Calculated properties

PET-MAD (a learned potential) predicts that W Σ3(112) with substitutional Si at the compressed GB site has a segregation energy per defect of -0.67 eV, a boundary energy of -0.14 J/m² and an excess volume of 1.11 Å.
PET-MAD (a learned potential, grain ang: 16, relaxed ang: 11) gives a Σ9(221) grain boundary in Cu with C in hole 1 and O for its roomy atom and S for its tight atom a segregation energy per defect of -0.52 eV, a boundary energy of -0.44 J/m² and an excess volume of 1.92 Å.